Computed values

| Compound | Method | Bond length r(Hf–I) (reactant 1, reacting bond) [angstrom] | Mayer bond order (MBO) of the reactive Hf–I bond in the first reactant | Hf partial charge in the first reactant (Hirshfeld scheme) [e] | Reacting H-O bond distance in reactant 2 [angstrom] | MBO(H–O) for the reacting bond in the second reactant |
|---|---|---|---|---|---|---|
| gas-phase proton-transfer reaction HfI4 + CH3CH2OH → Hf(CH3CH2O)I3 + HI | ωB97X-D3(BJ) | 2.64 | 1.26 | 0.39 | 0.96 | 0.98 |